PBEsol run on tetragonal Sc2MgZn [P4/mmm, #123], at the lattice parameters of Sc2AgZn finished: density of states within about 0.2 eV of the Fermi energy = 1.087 states/eV per atom, average Fermi velocity = 2.138 10⁵ m/s, isotropically averaged Drude plasma energy = 3.444 eV, intraband plasma frequency ωp (E ∥ ab) = 3.486 eV, bare c-axis plasma frequency ωp,c = 3.358 eV, ρ × λ (directional average) = 11.64 10⁻¹⁶ Ω m²
r2SCAN run on tetragonal MgAg2Cu [I4/mmm, #139], (110) plane strained biaxially by -2.4% finished: lowest zone-center optical phonon frequency (negative if imaginary) = 95.18 cm-1
r²SCAN+D3(BJ) run on TeS2 [P-3m1] finished: lattice parameter a = 3.789 angstrom, length of lattice vector c = 5.869 angstrom, mass per unit volume = 4.362 g cm⁻³, mean NN distance = 2.677 angstrom, shortest center-to-vertex distance in the Te coordination polyhedron = 2.677 angstrom, maximum first-shell Te–neighbour separation r_max = 2.677 angstrom
optB88-vdW run on monoclinic Sr3CaSe8 [P2, #3] finished: theoretical energy band gap = 0.6 eV
LDA (VWN) run on cubic Mg4ScAg3 [Im-3m, #229] finished: density of states within about 0.4 eV of the Fermi energy = 0.701 states/eV per atom
r2SCAN run on orthorhombic BaPb2F6 [Immm, #71] (remark: without LO-TO splitting) finished: highest Γ-point phonon frequency = 315 cm-1
LDA run on rhombohedral MgHg4S3Te2 [R3m, #160] finished: enthalpy of formation = -0.3 eV/atom
HSE06 run on tetragonal Zr5Ni3 [P4/mmm, #123] finished: average volume per atom = 18 A^3/atom